Computed values

A vacancy of In next to interstitial H in zinc-blende InP (F-43m) (charge -2, C3v symmetry, local vibrational mode: the 3rd highest of 3, mostly of atoms other than the defect's H, in a phonon gap) was studied in DFT-r2SCAN (remark: its lab check passed, but had no case like this), where its harmonic wavenumber equals 211 cm-1, its harmonic wavenumber (64-site cell, one k-point) equals 201 cm-1 and its harmonic wavenumber (D in place of the defect's H) equals 209 cm-1.